Task: estimate the r²SCAN with HSE06 band edges result for V_Sc in BaO7Pr2Sc2 [P42/mnm] (remark: 4f levels left out).
Answer: transition level ε(2−/3−) measured from the VBM 1.45 eV and transition level ε(2−/3−) measured down from the CBM 3.73 eV

Q: What does PBE0 give for the Mg_Al-Zn_Al associate in wurtzite AlN?
A: The transition level ε(+/0) measured from the VBM is 0.52 eV, the transition level ε(0/−) measured from the VBM is 0.96 eV and the transition level ε(−/2−) measured from the VBM is 2.10 eV.